Simulation summary

Formula & Theory & Remark & Result \\
\hline
a-Hf0.56Ti0.31Si0.13Ox & r2SCAN with HSE06's shift & a learned potential made the glass & theoretical Tauc gap 4.39 eV; refractive index at 633 nm 2.093 \\
amorphous indium tin oxide (Sn/(In+Sn) = 0.39) & r2SCAN+rVV10 & a learned potential made the glass & density 6.852 g/cm³; Young's modulus 121 GPa; mean coordination of the cations 5.80; mean bond length 2.125 Å; formation energy -1.79 eV/atom \\
amorphous Fe0.79B0.08P0.07Co0.06 alloy & r²SCAN & a learned potential made the glass & density 7.392 g/cm³; mean coordination 12.4; mean bond length 2.534 Å; formation energy 0.00319 eV/atom \\
amorphous Si48As20Se32 & r2SCAN with HSE06's shift & a learned potential made the glass; this method failed a lab check: Tauc gap, between like materials & theoretical Tauc gap 1.91 eV \\
amorphous Hf38Zr29La21Mg12 oxide & r2SCAN+rVV10 & a learned potential made the glass & density 7.063 g/cm³; Young's modulus 125 GPa; mean coordination of the cations 6.35; mean bond length 2.200 Å; formation energy -3.66 eV/atom \\
amorphous Hf77Si23 oxynitride with 5% N & r2SCAN with HSE06's shift & a learned potential made the glass & theoretical Tauc gap 4.79 eV; refractive index at 633 nm 1.986 \\
a-In0.55Ga0.21Sn0.14W0.1O1.72 & r²SCAN & a learned potential made the glass & static dielectric constant 17.2 \\
a-Al0.3Si0.3Mg0.26P0.14O1.66 & r2SCAN+rVV10 & a learned potential made the glass & density 2.766 g/cm³; Young's modulus 92.3 GPa; mean coordination of the cations 4.40; mean bond length 1.789 Å; formation energy -2.97 eV/atom \\
a-Al0.64Mg0.36O1.32 & r2SCAN with HSE06's shift & a learned potential made the glass & theoretical Tauc gap 5.00 eV; refractive index at 633 nm 1.654 \\
a-Al0.62Sr0.33Si0.05O1.36 & r²SCAN & a learned potential made the glass & static dielectric constant 10.1 \\
a-Zr0.33Ti0.3Hf0.23Al0.14O1.93 & r²SCAN & a learned potential made the glass & static dielectric constant 20.2 \\
a-Si0.51Mg0.23Al0.21Ca0.05O1.61 & r2SCAN with HSE06's shift & a learned potential made the glass & theoretical Tauc gap 6.28 eV; refractive index at 633 nm 1.587 \\
amorphous Si52N29C10H9 at 2.494 g/cm³ & r2SCAN with HSE06's shift & a learned potential made the glass; this method failed a lab check: refractive index & refractive index at 633 nm 2.759 \\
amorphous As27S56.9Se16.1 & HSE06 & a learned potential made the glass & theoretical gap without tail states 2.64 eV \\
amorphous silicon aluminum oxynitride (Si0.89Al0.11O0.176N1.179) & r2SCAN with HSE06's shift & a learned potential made the glass & theoretical Tauc gap 4.59 eV; refractive index at 633 nm 1.992 \\
a-Se0.46Ge0.34Sb0.2 & r2SCAN with HSE06's shift & a learned potential made the glass; this method failed a lab check: Tauc gap, between like materials & theoretical Tauc gap 0.776 eV \\
a-Ta0.17Te0.83Ox & r²SCAN & a learned potential made the glass & static dielectric constant 25.2 \\
a-Zn0.48Sn0.33W0.19O1.71 & r²SCAN & a learned potential made the glass & static dielectric constant 15.1 \\
amorphous silicon aluminum oxynitride (Si0.77Al0.23O0.45N0.957) & r2SCAN with HSE06's shift & a learned potential made the glass & theoretical Tauc gap 4.83 eV; refractive index at 633 nm 1.914 \\
amorphous silicon-nitrogen (86 at.% Si and 14 at.% N, 2.246 g/cc) & r2SCAN+rVV10 & a learned potential made the glass & Young's modulus 119 GPa; mean bond length 2.253 Å; formation energy 0.0279 eV/atom; pressure -3.7 GPa \\
a-Al0.89Zr0.11Ox & r2SCAN+rVV10 & a learned potential made the glass & density 3.526 g/cm³; Young's modulus 165 GPa; mean coordination of the cations 4.80; mean bond length 1.855 Å; formation energy -3.28 eV/atom \\
a-Se0.38Ge0.35Te0.27 & r2SCAN with HSE06's shift & a learned potential made the glass & refractive index at 1550 nm 3.276 \\
a-Te0.412Se0.338Si0.2Ge0.05 & HSE06 & a learned potential made the glass & theoretical gap without tail states 1.97 eV \\
amorphous Ge23Te39Se38 & r²SCAN & a learned potential made the glass & static dielectric constant 14.5 \\
a-In0.61Ga0.29Si0.1O1.55 & r2SCAN+rVV10 & a learned potential made the glass & density 5.927 g/cm³; Young's modulus 99.7 GPa; mean coordination of the cations 5.14; mean bond length 2.046 Å; formation energy -1.97 eV/atom \\
a-Se0.7As0.24Ge0.06 & r2SCAN+D3 & a learned potential made the glass & formation energy -0.0364 eV/atom \\
a-S0.41Ge0.31As0.18Se0.1 & r2SCAN with HSE06's shift & a learned potential made the glass & refractive index at 1550 nm 2.700 \\
a-SiCNH (atomic ratio Si:C:N:H = 33:11:28:28, 2.465 g/cc) & r2SCAN+rVV10 & a learned potential made the glass & Young's modulus 171 GPa; mean bond length 1.797 Å; formation energy -0.539 eV/atom; pressure 0.084 GPa \\
a-Hf0.65Y0.35O1.82 & r²SCAN & a learned potential made the glass & static dielectric constant 18.6 \\
a-S0.62Sb0.23Ge0.15 & r2SCAN+rVV10 & a learned potential made the glass & density 3.504 g/cm³; Young's modulus 17.8 GPa; mean coordination 2.55; mean bond length 2.381 Å; formation energy -0.245 eV/atom \\
amorphous germanium-antimony-tellurium (30 at.% Ge, 40 at.% Sb and 30 at.% Te) & r2SCAN+rVV10 & a learned potential made the glass & density 5.830 g/cm³; Young's modulus 33.3 GPa; mean coordination 3.09; mean bond length 2.749 Å; formation energy 0.0975 eV/atom \\
amorphous Mo0.4W0.34Zr0.26 alloy & r²SCAN & a learned potential made the glass & density 11.50 g/cm³; mean coordination 12.8; mean bond length 2.970 Å; formation energy 0.270 eV/atom \\